DFT results

Task: estimate the r2SCAN result for the (110) face of tetragonal RhAl₃ intermetallic in P4/mmm (thickness t = 6.0 Å).
Answer: work function 4.57 eV

Q: What does PBE+D3(BJ) give for a sheet of SnCuO2 in P4mm (3 layers) (remark: doubtful)?
A: The work function is 5.14 eV.